atomic I adsorbed on Al-terminated θ-CuAl2(001) precovered with 8.2 Cl per nm², simulation cell of 1.46 nm² in the surface plane; rev-vdW-DF2 (remark: the surface itself rearranges; the layer rearranges into a higher form than its reference, and a lower one may exist); shortest interfacial I–Al bond, adsorbate I to surface Al 2.58 angstrom
atomic I adsorbed on Al-terminated RuAl(100); rev-vdW-DF2; shortest interfacial I–Al bond, adsorbate I to surface Al 2.65 angstrom
I2 adsorbed on the Al-terminated Al<sub>3</sub>Ta(110) surface; rev-vdW-DF2 (remark: some starts fell apart, so it may be short-lived); shortest interfacial I–Al bond, adsorbate I to surface Al 2.77 angstrom; adsorbate I–I bond length 3.05 angstrom